Computed values

compound & symmetry & method & elastic stiffness C11 [GPa] & elastic stiffness C12 [GPa] & elastic stiffness C13 [GPa] & elastic stiffness C22 [GPa] & elastic stiffness C23 [GPa] & elastic stiffness C33 [GPa] \\
\hline
Tl2Cr2O7 & P-1 & DFT-r2SCAN & 46.6 & 17.3 & 13.0 & 45.5 & 16.4 & 43.2 \\
Sc6Zn5Ge & Cmmm & DFT-r2SCAN & 166 & 24.9 & 68.6 & 159 & 62.8 & 123 \\